Simulation summary

Within DFT-PBE, the (11-20) surface plane of trigonal ordered Sc₀.₅Ga₀.₅N (space group P3m1, trigonal) (6.7 Å film) (remark: doubtful: it includes the strain energy of another functional's geometry) is found to have a surface energy per unit area of 1.41 J m-2.

The (11-20) surface plane of rhombohedral Ti₂CN (space group R-3m, rhombohedral) (6.1 Å film) was studied in DFT-PBE, where its surface energy per unit area equals 3.09 J m-2.

The (100) surface plane of orthorhombic CoWSi (space group Pnma, orthorhombic) (6.0 Å film) was studied in PW91 (remark: doubtful: it includes the strain energy of another functional's geometry), where its surface energy per unit area equals 2.98 J m-2.

The (100) surface plane of rutile MoO₂ (space group P4₂/mnm, tetragonal) (11.7 Å film) was studied in MACE-MPA-0 (machine-learned potential), where its surface energy per unit area equals 1.12 J m-2.

The (010) surface plane of orthorhombic SnTiO₄ (space group Cmmm, orthorhombic) (10.1 Å film) was studied in rev-vdW-DF2 (remark: doubtful: it includes the strain energy of another functional's geometry), where its surface energy per unit area equals 1.02 J m-2.

Within DFT-PBEsol, the (110) surface plane of B2 RhFe (10.6 Å film) (remark: doubtful: it includes the strain energy of another functional's geometry) is found to have a surface energy per unit area of 2.24 J m-2.

Within DFT-r2SCAN, the (010) surface plane of orthorhombic CoTe₂ (space group Pnnm, orthorhombic) (12.4 Å film) (remark: doubtful: it includes the strain energy of another functional's geometry) is found to have a surface energy per unit area of 0.22 J m-2.

Within DFT-PBE, the (001) surface of Ca2InN (space group Cmcm) (10.0 Å film) is found to have a surface energy per unit area of 0.58 J m-2.

Within PET-OMat-S (machine-learned potential), the (11-20) surface plane of rhombohedral MgSiN₂ (space group R3m, rhombohedral) (9.2 Å film) is found to have a surface energy per unit area of 0.94 J m-2.

Within DFT-PBE, the (10-10) surface plane of hexagonal CrTiP (space group P-62m, hexagonal) (22.2 Å film) (remark: doubtful) is found to have a surface energy per unit area of 2.51 J m-2.

The (11-20) surface plane of trigonal ordered AlAs₀.₅P₀.₅ (space group P3m1, trigonal) (9.8 Å film) was studied in DFT-PBE (remark: doubtful: it includes the strain energy of another functional's geometry), where its surface energy per unit area equals 0.71 J m-2.

In experiments on SiO2 (amorphous), the mean surface energy is 0.27 J/m² (surface enthalpy). Within r2SCAN+D3(BJ), the (001) surface of alpha-cristobalite SiO2 (space group P41212) (7.0 Å film) (remark: doubtful: it includes the strain energy of another functional's geometry) is found to have a surface energy per unit area of 2.27 J m-2.

Within PBE+D3(BJ), the (001) surface plane of cristobalite-type GeO₂ (space group P4₁2₁2, tetragonal) (11.0 Å film) is found to have a surface energy per unit area of 1.58 J m-2.

Within SevenNet-l3i5 (machine-learned potential), the (001) surface plane of monoclinic NiRuGe₂ (space group P2₁, monoclinic) (9.5 Å film) is found to have a surface energy per unit area of 1.47 J m-2.

Within MACE-MPA-0 (machine-learned potential), the (110) surface plane of tetragonal NiCoSi₄ (space group I4₁/amd, tetragonal) (5.7 Å film) is found to have a surface energy per unit area of 1.41 J m-2.

The (110) surface of MgZnO2 (space group P4/mmm) (10.6 Å film) was studied in PBE+D3(BJ) (remark: doubtful: it includes the strain energy of another functional's geometry), where its surface energy per unit area equals 1.12 J m-2.

Within DFT-PBE, the (010) surface plane of orthorhombic Ta₂ZrC₃ (space group Pmmn, orthorhombic) (9.1 Å film) is found to have a surface energy per unit area of 1.41 J m-2.

The (110) surface plane of tetragonal Zn₂CuAg (space group P4/mmm, tetragonal) (4.3 Å film) was studied in DFT-PBE, where its surface energy per unit area equals 0.90 J m-2.

The (001) surface plane of β-TaNO (7.6 Å film) was studied in DFT-PBE (remark: doubtful: it includes the strain energy of another functional's geometry), where its surface energy per unit area equals 1.47 J m-2.

The (11-20) surface of Zn5S2Se2Te (space group R3m) (8.1 Å film) was studied in Stillinger-Weber (force field), where its surface energy per unit area equals 0.90 J m-2.

Within DFT (LDA), the (110) surface plane of TiN (7.5 Å film) (remark: doubtful: it includes the strain energy of another functional's geometry) is found to have a surface energy per unit area of 3.38 J m-2.

Within DFT-PBE, the (11-20) surface plane of rhombohedral ordered LiTa₀.₅Nb₀.₅O₃ (space group R-3, rhombohedral) (7.8 Å film) (remark: doubtful: the cell's symmetry or starting geometry may have kept it from a lower structure) is found to have a surface energy per unit area of 1.12 J m-2.

The (11-20) surface plane of rhombohedral AlGaO₃ (space group R3c, rhombohedral) (7.3 Å film) was studied in DFT-PBEsol, where its surface energy per unit area equals 1.79 J m-2.

Within MACE-MPA-0 (machine-learned potential), the (10-10) surface plane of trigonal ordered Hf₀.₅Ti₀.₅N (space group P-3m1, trigonal) (8.0 Å film) is found to have a surface energy per unit area of 1.61 J m-2.

Within SevenNet-l3i5 (machine-learned potential), the (0001) surface plane of rhombohedral In₂S₃ (space group R-3c, rhombohedral) (8.8 Å film) is found to have a surface energy per unit area of 0.00 J m-2.

The (001) surface plane of tetragonal Pd₄Se (space group P-42₁c, tetragonal) (8.5 Å film) was studied in DFT (LDA) (remark: doubtful: it includes the strain energy of another functional's geometry), where its surface energy per unit area equals 1.63 J m-2.

Within DFT-r2SCAN, the (11-20) surface plane of trigonal Nb₂TaHfN₄ (space group P3m1, trigonal) (6.0 Å film) (remark: doubtful: it includes the strain energy of another functional's geometry) is found to have a surface energy per unit area of 2.61 J m-2.

Within DFT-PBEsol, the (11-20) surface of In5P4Sb (space group R3m) (4.2 Å film) is found to have a surface energy per unit area of 0.47 J m-2.

The (110) surface plane of monoclinic CuNi (space group C2/m, monoclinic) (7.1 Å film) was studied in MACE-MPA-0 (machine-learned potential), where its surface energy per unit area equals 2.06 J m-2.

As measured, Ti (P63/mmc) has a mean surface energy of 1.7 J/m². Within PET-OMat-S (machine-learned potential), the (0001) surface plane of hcp Ti (9.2 Å film) is found to have a surface energy per unit area of 1.71 J m-2.

Within DFT-PBEsol, the (11-20) surface plane of trigonal Li₂F (space group P-3m1, trigonal) (5.8 Å film) is found to have a surface energy per unit area of 0.60 J m-2.

The (0001) surface of hcp Ru (space group P63/mmc) (4.3 Å film) was studied in DFT-r2SCAN (remark: doubtful: it includes the strain energy of another functional's geometry), where its surface energy per unit area equals 2.69 J m-2.